r2SCAN+U gives trigonal BaCoIrO₆ (P312) a net magnetic moment of 0.00 μB per atom. r²SCAN predicts that Ba2Sr6Ca3 (R-3m) has a net magnetic moment of 0.00 μB per atom. r²SCAN gives tetragonal Fe₂CoPd₉ (P4/mmm) a net magnetic moment of 1.00 μB per atom. r2SCAN+rVV10 gives Cu(C2SO4F3)2·4H2O (P-1) a net magnetic moment of 0.03 μB per atom. r²SCAN predicts that MgNiPt2 (Cmmm) has a net magnetic moment of 0.28 μB per atom. r²SCAN predicts that Ba2Cr2OSe2F2 (I4/mmm) has a net magnetic moment of 0.00 μB per atom. r²SCAN gives monoclinic LaCoGa (P2₁/c) a net magnetic moment of 0.00 μB per atom. r²SCAN predicts that tetragonal LaFe₂B₂ (I4/mmm) has a net magnetic moment of 0.00 μB per atom. r2SCAN+rVV10 predicts that rhombohedral Rb₃LiU₃S₈ (R3̄m) has a net magnetic moment of 0.40 μB per atom. r2SCAN+U gives monoclinic HgNiPuO₆ (C2/c) a net magnetic moment of 0.00 μB per atom. r2SCAN+rVV10 predicts that monoclinic C₁₈H₈Mn₂O₆ (P2₁/c) has a net magnetic moment of 0.00 μB per atom. r2SCAN+U predicts that orthorhombic Mg₁₄NiFeO₁₆ (Pmmm) has a net magnetic moment of 0.00 μB per atom. r2SCAN+rVV10 gives monoclinic FeTaNb₂Se₁₀ (Pm) a net magnetic moment of 0.17 μB per atom. r2SCAN+U gives rhombohedral K₂TlPu₃O₁₂ (R3̄m) a net magnetic moment of 0.06 μB per atom. r²SCAN predicts that Li4Pu3SbS8 (R-3m) has a net magnetic moment of 0.94 μB per atom. r2SCAN+U+rVV10 predicts that Rb3Ag2MnBr8 (P-3m1) has a net magnetic moment of 0.29 μB per atom. r²SCAN gives orthorhombic TaCoNiPt (Pmmm) a net magnetic moment of 0.00 μB per atom. r2SCAN+U predicts that Cs₂LiCeBr₆ elpasolite has a net magnetic moment of 0.10 μB per atom. r2SCAN+U gives tetragonal Mn₂TeO₆ (P4₂/mnm) a net magnetic moment of 0.00 μB per atom. r2SCAN+U predicts that orthorhombic RbTiF₄ (Cmcm) has a net magnetic moment of 0.00 μB per atom. r²SCAN gives trigonal dicobalt nitride (Co₂N) (P3̄1m) a net magnetic moment of 0.00 μB per atom. r²SCAN predicts that monoclinic Y₄Fe₄Ga (C2/m) has a net magnetic moment of 0.00 μB per atom. r2SCAN+rVV10 gives Na2U3Se8 (C2/m) a net magnetic moment of 0.15 μB per atom. r²SCAN gives cubic Gd₆Zn₂₃ (Fm3̄m) a net magnetic moment of 0.00 μB per atom. r²SCAN predicts that tetragonal Rb₃Pa₂O₅F₂ (I4/mmm) has a net magnetic moment of 0.08 μB per atom. r²SCAN gives orthorhombic Ta₆Mn₅Ru (Immm) a net magnetic moment of 0.00 μB per atom. r²SCAN predicts that tetragonal MgZr₄ (I4/m) has a net magnetic moment of 0.07 μB per atom. r²SCAN gives CrAu3 (I4/mmm) a net magnetic moment of 0.00 μB per atom. r2SCAN+U+rVV10 predicts that K3Mn2SnBr9 (P-3m1) has a net magnetic moment of 0.00 μB per atom. r²SCAN predicts that hexagonal Sc₃Ti (P6₃/mmc) has a net magnetic moment of 0.00 μB per atom. r²SCAN gives tetragonal SrHg₂F₈ (I422) a net magnetic moment of 0.00 μB per atom. r2SCAN+rVV10 predicts that triclinic C₁₃H₁₆ClCuN₃O₃ (P1̄) has a net magnetic moment of 0.00 μB per atom.